1. CeRh2Ge2 (I4/mmm): r2SCAN (remark: doubtful: it includes the strain energy of another functional's geometry) formation energy -0.93 eV per atom